Simulation summary

We ran RPBE on Ta_W in W (tungsten) (remark: the same calculation in PBEsol missed its lab check) and found that its triply degenerate eigenvalue of the elastic dipole tensor (> 0 for dilatation of the crystal) is 3.2 eV.